Calculated properties

crystal  space group  system  measured  theory  remark  result
CoP2Rh4Sr  Immm, orthorhombic  -  -  PET-OMat-S (machine-learned potential)  -  transverse sound velocity vt of the polycrystalline aggregate 2.739 km/s; Debye temperature (elastic) 366.7 K
Mn2GeO4  -  (010) film, about 14 Å thick  -  PBEsol+DMFT  not the ground state  maximum PM-phase persistent d-shell moment 4.837 Bohr magnetons; largest instantaneous d-electron local moment 4.853 Bohr magnetons
AuFePt2  P4/mmm, tetragonal  (110) surface, 7.8 Å film  -  v2-sregTM  -  magnetization M 0.98 μB/atom
Ru5Sn7  I4mm, tetragonal  point defect Si_{Sn} (site 3 of 3), 1 in 21  -  DFT-LDA  -  electronic DOS in a window of about ±0.4 eV centered on the Fermi energy 0.721 states/eV per atom
BaCoNiP2  -  thin film exposing the (100) face, about 8 Å thick, with Eu for the outermost Ba  -  DFT (PBEsol)  -  electronic DOS in a window of about ±0.2 eV centered on the Fermi energy 0.753 states/eV per atom; degree of spin polarisation around EF 22.35 %; highest spin magnetic moment among all atomic sites 6.761 Bohr magnetons
Ba3Cu2O5S2Sc2  I4/mmm, tetragonal  point defect Pd_{Cu}, 1 in 4  -  LDA+U  doubtful: the moment doesn't fit the electron count, so bands are partly filled on this k-mesh  net spin magnetisation per cell 0.583 Bohr magnetons; highest spin magnetic moment among all atomic sites 0.194 Bohr magnetons
InZn5Zr6  Immm, orthorhombic  -  -  r2SCAN+SOC  doubtful: it includes the strain energy of another functional's geometry  ΔHf -0.31 eV/atom
Al3AsBP3  Pmm2, orthorhombic  point defect Sn_{P} (next to 2 Al and 2 B), 1 in 12  -  DFT (r2SCAN)  -  substitution energy 2.06 eV
ordered Ba0.5Sr0.5Ga2Te4  C222, orthorhombic  -  -  GLLB-SC  -  theoretical energy gap 1.20 eV
Au3In4Sn2  I-4m2  (100) surface, 4.6 Å film  -  r2SCAN+SOC  -  electronic DOS in a window of about ±0.2 eV centered on the Fermi energy 0.502 states/eV per atom
MnRu2Ta3  -  thin film exposing the (110) face, about 9 Å thick, with Fe for the outermost Mn  -  DFT (r2SCAN)  doubtful  electronic DOS in a window of about ±0.2 eV centered on the Fermi energy 0.724 states/eV per atom
CuMg3O4  Pm-3m, cubic  -  -  r2SCAN+D3(BJ)  doubtful: it includes the strain energy of another functional's geometry  ΔHf -2.51 eV/atom
Ag2CuInSe4  I-42m, tetragonal  (100) surface, 10.7 Å film  -  DFT (r2SCAN)  -  surface formation energy 0.31 J/m^2
Au2Ca4Ge  R-3m, rhombohedral  -  -  PET-OMat-S (machine-learned potential)  -  ΔHf -0.68 eV/atom
Co4NiAl3  R3m  (11-20) surface, 6.5 Å film  -  EAM (force field)  -  surface formation energy 2.54 J/m^2
Nb3Cr  Fm-3m  (110) surface, 4.5 Å film  -  HISS  doubtful: it includes the strain energy of another functional's geometry  surface formation energy 2.45 J/m^2
InGa3Al2N6  P31m  O substituting for N (next to 1 Al and 3 Ga), 1 in 18  -  hybrid DFT (HSE06)  doubtful: it includes the strain energy of another functional's geometry  substitution energy -0.51 eV
ordered Mg0.2Cd0.2Zn0.6Te  Imm2, orthorhombic  (100) surface, 4.4 Å film  -  MS0  -  conduction band minimum below the vacuum level 3.17 eV
DyPtSb  F-43m, cubic  (110) surface, 4.6 Å film  -  PBEsol+SOC  -  magnetization M 1.55 μB/atom
MoSSe  -  two-dimensional crystal  -  HISS  -  ionization potential 6.23 eV
MnAl  Pmma  -  MnAl (phase not stated): formation enthalpy -43.4 kJ/mol, or -0.225 eV/atom  DFT (PBEsol)  -  ΔHf -0.22 eV/atom
cadmium(II) iodide (CdI2)  -  two-dimensional crystal  -  DFT-LDA  -  conduction band minimum below the vacuum level 4.17 eV
CuInSn2  P4/mmm  (110) surface, 4.5 Å film  -  AM05  -  surface formation energy 0.55 J/m^2
La5Ge2Sb  Fmmm  In substituting for Ge (site 2 of 2), 1 in 8  -  r2SCAN+rVV10  -  electronic DOS in a window of about ±0.4 eV centered on the Fermi energy 1.023 states/eV per atom
Cu2HgSnSe3Te  Cm  -  -  GAM  -  electronic DOS in a window of about ±0.4 eV centered on the Fermi energy 0.145 states/eV per atom
Al3Ca2Cu  P6_3/mmc, hexagonal  -  -  SCAN+rVV10  -  electronic DOS in a window of about ±0.4 eV centered on the Fermi energy 0.387 states/eV per atom
CoMnSe2  P-4m2, tetragonal  -  -  rVV10+SOC  doubtful  magnetization M 0.37 μB/atom
Bi2PSn4  R-3m, rhombohedral  -  -  r2SCAN+SOC  -  electronic DOS in a window of about ±0.4 eV centered on the Fermi energy 0.369 states/eV per atom
Ag2In  Pnma, orthorhombic  (010) surface, 6.3 Å film  -  r2SCAN+SOC  doubtful: it includes the strain energy of another functional's geometry  surface formation energy 0.83 J/m^2
AlCrFeW  F-43m, cubic  point defect Si_{Al}, 1 in 8  -  DFT (r2SCAN)  doubtful: the cells may be in different spin or electronic states, so their differences needn't come from the stated change  substitution energy -0.18 eV
AlCuNiZn  P4mm, tetragonal  -  -  r2SCAN+rVV10  -  electronic DOS in a window of about ±0.2 eV centered on the Fermi energy 0.328 states/eV per atom; mean Fermi velocity ⟨vF⟩ 8.290 10⁵ m/s
Ir4Sc3Ti  P4/mmm, tetragonal  (110) surface, 6.6 Å film  -  DFT (PBEsol)  doubtful  electronic DOS in a window of about ±0.2 eV centered on the Fermi energy 0.643 states/eV per atom